Relaxed structures from a DFT study of an O vacancy near the interface of monoclinic HfO2(001) on amorphous SiO2

They can include metastable forms and reference structures, such as a clean host or a free molecule. Learned potentials proposed many of the starting structures, and made any amorphous part.

A reaction's end (H2Hf50O177Si39, charge +2), relaxed in HSE06:
268
Lattice="11.4649 0 0 0.1224 11.5557 0 0 0 26.6217" pbc="T T T"
O 10.541 1.846 0.108
O 0.523 4.111 0.116
O 2.88 8.646 0.113
O 7.955 8.809 0.061
O 3.497 11.359 0.116
H 5.959 6.511 0.205
O 1.208 6.775 0.241
O 6.181 4.349 0.379
O 2.814 2.329 0.543
O 9.627 5.321 0.485
O 0.603 9.343 0.493
O 7.479 0.199 0.659
Hf 5.707 11.417 0.673
Hf 10.053 9.039 0.946
Hf 0.806 2.228 1.25
Hf 3.076 6.75 1.171
Hf 7.828 4.459 1.287
Hf 9.159 0.766 1.406
Hf 4.762 3.215 1.423
Hf 11.473 5.537 1.619
Hf 2.419 10.133 1.558
Hf 6.979 8.041 1.723
O 1.217 0.315 1.794
O 8.316 2.635 1.801
O 3.692 4.952 1.845
O 5.825 9.632 1.808
O 10.598 7.355 2.023
O 5.467 1.434 2.369
O 7.743 6.174 2.426
O 10.14 10.648 2.403
O 0.879 3.779 2.58
O 3.237 8.326 2.564
O 10.829 1.715 2.742
O 8.568 8.665 2.718
O 6.333 3.974 2.843
O 1.673 6.252 2.756
O 3.892 10.912 2.791
O 3.538 2.838 3.215
O 10.256 5.076 3.206
O 5.719 7.436 3.215
O 8.16 0.529 3.282
O 1.255 9.73 3.266
Hf 7.154 2.248 3.713
Hf 2.614 4.572 3.745
Hf 4.83 9.303 3.738
Hf 0.345 11.543 3.683
Hf 9.492 6.947 3.758
Hf 3.976 1.033 4.049
Hf 8.67 10.308 4.141
Hf 10.855 3.304 4.2
Hf 6.284 5.641 4.179
Hf 1.742 7.938 4.182
O 1.946 0.766 4.416
O 6.652 9.922 4.434
O 8.855 3.004 4.516
O 4.314 5.31 4.525
O 11.225 7.506 4.581
O 5.866 1.285 5.033
O 1.308 3.613 5.12
O 8.189 5.918 5.088
O 3.635 8.24 5.138
O 10.546 10.547 5.057
O 11.161 1.457 5.341
O 4.39 10.696 5.337
O 6.605 3.767 5.393
O 2.062 6.064 5.388
O 8.963 8.365 5.359
O 3.602 2.041 5.89
O 10.489 4.388 5.939
O 1.351 8.962 5.917
O 8.264 11.287 5.912
O 5.933 6.658 5.961
Hf 1.603 1.718 6.316
Hf 6.264 10.937 6.313
Hf 8.475 4.033 6.369
Hf 3.918 6.336 6.394
Hf 10.839 8.602 6.381
Hf 9.9 0.405 6.747
Hf 5.318 2.74 6.746
Hf 0.765 5.048 6.82
Hf 7.681 7.336 6.805
Hf 3.11 9.643 6.767
O 2.147 11.429 7.045
O 8.973 2.221 7.138
O 6.724 9.119 7.109
O 4.398 4.539 7.165
O 11.322 6.846 7.244
O 10.873 10.254 7.649
O 6.194 1.019 7.654
O 1.647 3.331 7.717
O 8.556 5.64 7.748
O 3.995 7.939 7.755
O 0.1 1.261 7.948
O 4.777 10.494 7.928
O 7.02 3.594 7.998
O 2.442 5.891 8.028
O 9.344 8.172 8.021
O 8.813 0.057 8.51
O 4.269 2.416 8.532
O 2.002 9.282 8.5
O 11.144 4.685 8.605
O 6.638 7.005 8.643
Hf 7.906 1.851 8.927
Hf 1.087 11.094 8.899
Hf 3.323 4.196 8.998
Hf 5.659 8.79 8.959
Hf 10.222 6.495 9.087
Hf 4.688 0.582 9.306
Hf 0.151 2.875 9.397
Hf 9.366 9.804 9.387
Hf 7.088 5.188 9.457
Hf 2.48 7.538 9.478
O 2.697 0.246 9.669
O 7.379 9.509 9.737
O 9.631 2.413 9.872
O 5.089 4.867 9.875
O 0.52 7.074 9.93
O 11.251 10.126 10.204
O 6.577 0.836 10.257
O 2.016 3.174 10.31
O 8.962 5.351 10.371
O 4.425 7.727 10.383
O 7.333 3.277 10.537
O 5.129 10.222 10.514
O 0.46 0.982 10.551
O 2.832 5.598 10.636
O 9.686 7.909 10.712
O 4.307 1.615 11.066
O 2.107 8.816 11.103
O 8.96 10.943 11.131
O 11.244 3.854 11.249
Hf 2.308 1.206 11.549
O 6.712 6.109 11.498
Hf 9.209 3.607 11.602
Hf 4.702 5.907 11.647
Hf 7.05 10.456 11.619
Hf 0.104 8.235 11.723
Hf 6.117 2.192 11.812
Hf 10.746 11.526 11.846
Hf 3.85 9.457 11.913
Hf 1.544 4.587 12.049
O 3.009 11.126 12.334
Hf 8.387 7.027 12.421
O 7.509 8.758 12.38
O 5.001 3.856 12.492
O 1.452 6.858 12.579
O 10.995 9.821 12.702
O 9.625 1.648 12.794
O 7.201 0.666 12.879
O 2.537 2.888 12.856
O 7.606 3.063 13.044
O 4.002 7.681 12.986
O 0.688 0.643 13.148
O 9.327 4.948 13.074
O 5.443 10.514 13.087
O 10.463 7.065 13.17
O 3.271 5.376 13.273
O 4.771 1.602 13.599
Si 3.991 3.112 13.559
O 0.442 4.765 13.644
Si 2.708 6.872 13.597
Si 8.241 1.698 13.657
Si 10.564 5.577 13.937
Si 5.026 0.055 14.249
O 1.596 9.821 14.262
O 8.031 6.923 14.373
Si 0.821 11.28 14.474
O 10.775 11.012 15.044
O 3.909 3.541 15.064
O 2.302 7.408 15.064
O 3.911 11.057 15.077
O 8.196 1.679 15.274
O 6.134 0.259 15.388
O 10.385 5.388 15.527
Si 1.608 8.8 15.537
O 8.962 9.087 15.541
O 1.503 0.407 15.719
Si 8.195 7.662 15.785
O 11.527 8.642 15.945
Si 10.343 9.762 15.999
Si 6.887 1.392 16.245
Si 2.89 11.127 16.311
O 6 2.745 16.442
O 6.745 7.901 16.423
Si 4.611 3.593 16.507
O 2.444 9.6 16.679
O 4.787 5.163 16.818
O 8.979 6.863 16.981
Si 10.219 5.838 17.069
O 3.522 2.97 17.508
O 10.217 10.314 17.492
O 3.401 0.326 17.573
O 0.096 6.579 17.578
O 4.54 7.725 17.637
O 7.206 0.783 17.702
Si 6.04 8.347 17.788
Si 4.16 6.171 17.926
O 6.268 9.932 17.896
O 2.576 6.006 18.058
O 10.003 4.644 18.181
Si 3.063 1.7 18.37
O 1.488 1.714 18.689
Si 7.024 11.097 18.726
Si 1.173 6.362 18.752
Si 10.052 10.579 19.059
O 6.598 7.723 19.193
O 4.871 5.724 19.306
O 10.732 0.366 19.433
O 8.458 10.679 19.368
Si 10.699 4.359 19.646
O 1.324 7.696 19.634
O 3.959 1.743 19.695
O 0.641 5.159 19.69
Si 0.37 1.463 19.834
O 10.745 9.38 19.907
O 5.973 11.437 19.902
O 10.999 2.822 19.991
Si 6.077 6.47 20.06
O 7.308 5.466 20.289
O 1.821 10.112 20.45
Si 0.722 8.912 20.475
Si 4.809 0.815 20.691
O 9.76 4.867 20.865
O 1.172 0.993 21.188
O 5.779 1.77 21.548
Si 8.302 5.044 21.482
O 5.452 6.862 21.52
O 3.675 0 21.552
Si 2.197 11.24 21.56
O 0.536 8.484 22.04
O 7.711 3.656 22.132
O 5.159 4.243 22.076
Si 6.222 3.054 22.382
Si 5.046 5.762 22.625
O 8.326 6.258 22.593
O 1.722 10.618 23.011
O 3.622 5.967 23.318
Si 0.759 9.346 23.375
O 6.107 2.525 23.927
O 6.082 5.879 23.868
Si 7.463 6.676 23.895
O 10.804 9.819 23.977
O 7.153 8.232 24.192
O 10.199 0.734 24.335
O 11.397 3.004 24.439
O 8.312 10.48 24.495
O 3.599 1.486 24.639
O 1.837 4.804 24.587
O 1.363 8.413 24.57
Si 3.361 5.266 24.755
O 10.784 5.5 24.763
Si 9.847 10.806 24.787
Si 4.881 2.475 24.941
O 4.236 3.937 25.064
Si 0.418 4.386 25.113
Si 11.167 1.633 25.213
O 8.224 6.121 25.217
Si 7.306 9.458 25.245
O 1.181 1.071 25.712
Si 9.736 6.239 25.727
O 5.97 10.209 25.704
Si 2.809 1.132 26.003
O 3.663 6.233 25.985
O 10.244 7.723 26.014
Si 1.386 8.271 26.154
O 5.309 1.886 26.418
O 9.988 10.782 26.416
H 5.801 7.222 26.579
